Calculated properties

Rh4CuZnGa2 in P4/mmm, P4/mmm order with 67% unlike pairs | vdW-DF-C09 (remark: doubtful: it includes the strain energy of another functional's geometry) | energy relative to the P4/mmm ordering with 100% unlike pairs: 18.64 meV per atom
Ti2Co4GaAl in P4/mmm, #123, P4/mmm order with 33% unlike pairs | PET-OMat-S (machine-learned potential) | energy relative to the P4/mmm ordering with 100% unlike pairs: 88.20 meV per atom
TiRh4Zn2Ge in P4/mmm, P4/mmm order with 67% unlike pairs | HISS (remark: doubtful: it includes the strain energy of another functional's geometry) | energy relative to the P4/mmm ordering with 100% unlike pairs: 8.057 meV per atom